ωB97M-V//ωB97X-D3(BJ) run on gaseous WCl4 finished: lowest-energy spin multiplicity = 3
ωB97M-V//ωB97X-D3(BJ) run on gaseous Al(NH3), name: amminealuminium (remark: a structure keeps a stray imaginary mode) finished: multiplicity of the most stable spin state = 2
ωB97M-V//ωB97X-D3(BJ) run on gaseous MoCl4I⁺, cation of: tetrachloroiodomolybdenum (remark: a ground state's spin is unsure) finished: multiplicity of the most stable spin state = 1
ωB97M-V//ωB97X-D3(BJ) run on gaseous OEt⁺, rearranged, cation of: ethoxyl radical finished: multiplicity of the most stable spin state = 1
ωB97M-V//ωB97X-D3(BJ) run on gaseous Cu(N2)⁺, cation of: (dinitrogen)copper finished: multiplicity of the most stable spin state = 1
ωB97M-V//ωB97X-D3(BJ) run on gaseous Re(NMe2), name: (dimethylamido)rhenium finished: multiplicity of the most stable spin state = 5
ωB97M-V//ωB97X-D3(BJ) run on gaseous GaMe(tBu)⁻, anion of: (tert-butyl)(methyl)gallium finished: multiplicity of the most stable spin state = 1
ωB97M-V//ωB97X-D3(BJ) run on gaseous TaBr⁺, cation of: tantalum monobromide finished: multiplicity of the most stable spin state = 4
ωB97M-V//ωB97X-D3(BJ) run on gaseous Rh(C5Me5)⁺, cation of: (pentamethylcyclopentadienyl)rhodium finished: multiplicity of the most stable spin state = 2
ωB97M-V//ωB97X-D3(BJ) run on gaseous NH⁺, cation of: imidogen (remark: a ground state's spin is unsure) finished: multiplicity of the most stable spin state = 2
ωB97M-V//ωB97X-D3(BJ) run on gaseous V(NH2)4⁻, anion of: tetraamidovanadium finished: multiplicity of the most stable spin state = 3
ωB97M-V//ωB97X-D3(BJ) run on gaseous AlCl(NMe3), name: chloro(trimethylamine)aluminium finished: multiplicity of the most stable spin state = 1
ωB97M-V//PBE0-D3(BJ) run on gaseous MnCp(CO)2(PH3) finished: multiplicity (2S + 1) of the ground state = 1
ωB97M-V//ωB97X-D3(BJ) run on gaseous SiBr(NMe2), name: bromo(dimethylamido)silicon finished: multiplicity of the most stable spin state = 1
ωB97M-V//ωB97X-D3(BJ) run on gaseous MoBr2⁻, anion of: molybdenum dibromide finished: multiplicity of the most stable spin state = 6
ωB97M-V//PBE0-D3(BJ) run on gaseous WOBr finished: multiplicity of the electronic ground state = 4
ωB97M-V//ωB97X-D3(BJ) run on gaseous Ir(cyclo[CH2CH2CHCHCH2CHCHCH])(MeCp) finished: lowest-energy spin multiplicity = 2
ωB97M-V//ωB97X-D3(BJ) run on gaseous TaCl3(NH2)⁺, cation of: amidotrichlorotantalum finished: multiplicity of the most stable spin state = 1
ωB97M-V//ωB97X-D3(BJ) run on gaseous Ta(OMe)4⁺, cation of: tetramethoxotantalum finished: multiplicity of the most stable spin state = 1
ωB97M-V//PBE0-D3(BJ) run on gaseous Cu(EtCp) finished: multiplicity (2S + 1) of the ground state = 1
ωB97M-V//ωB97X-D3(BJ) run on gaseous IrS2⁻, anion of: iridium disulfide finished: multiplicity of the most stable spin state = 1
ωB97M-V//ωB97X-D3(BJ) run on gaseous MoO(OMe), name: methoxooxomolybdenum finished: multiplicity of the most stable spin state = 4
ωB97M-V//PBE0-D3(BJ) run on gaseous Zr(NMe2)2 (remark: spin-contaminated; a ground state's spin is unsure) finished: multiplicity (2S + 1) of the ground state = 1
ωB97M-V//ωB97X-D3(BJ) run on gaseous WCl(OH)⁺, cation of: chloro(hydroxo)tungsten finished: multiplicity of the most stable spin state = 4
ωB97M-V//ωB97X-D3(BJ) run on gaseous TeOCl⁻, anion of: chlorooxotellurium (remark: a ground state's spin is unsure) finished: multiplicity of the most stable spin state = 1
ωB97M-V//PBE0-D3(BJ) run on gaseous Fe(guan)3, guan: N,N'-diisopropyl-2-dimethylamidoguanidinato (remark: a ground state's spin is unsure) finished: multiplicity (2S + 1) of the ground state = 6
ωB97M-V//ωB97X-D3(BJ) run on gaseous HfCpMe⁻, anion of: (cyclopentadienyl)(methyl)hafnium finished: multiplicity of the most stable spin state = 2
ωB97M-V//ωB97X-D3(BJ) run on gaseous MnCl(CO)2⁺, cation of: dicarbonylchloromanganese finished: multiplicity of the most stable spin state = 6
ωB97M-V//ωB97X-D3(BJ) run on gaseous Mo(PMe3), name: (trimethylphosphine)molybdenum (remark: a ground state's spin is unsure) finished: multiplicity of the most stable spin state = 7
ωB97M-V//PBE0-D3(BJ) run on gaseous Cu(thd)2, thd: 2,2,6,6-tetramethyl-3,5-heptanedionato finished: multiplicity (2S + 1) of the ground state = 2
ωB97M-V//ωB97X-D3(BJ) run on gaseous RuMe2⁻, anion of: dimethylruthenium (remark: a ground state's spin is unsure) finished: multiplicity of the most stable spin state = 4
ωB97M-V//ωB97X-D3(BJ) run on gaseous MoCp2Me, name: bis(cyclopentadienyl)(methyl)molybdenum finished: multiplicity of the most stable spin state = 2